First-principles data

compound & symmetry & theory & mean Bader charge (Cu) [e] & mean Bader charge (Nb) [e] & mean Bader charge (O) [e] \\
\hline
CuNbO$_{3}$ & Pnma, no. 62 & DFT-r2SCAN & 0.85 & 2.83 & -1.23 \\